DFT results

Compound, Space group, Case, Functional, Frequency of the lowest Γ-point optical mode (negative values denote imaginary frequencies) [cm⁻¹]
RbLuTe₂, No. 166, -, AM05, 62.82
In₂Al₃N₅, No. 160, at 15 GPa, PBEsol, 53.33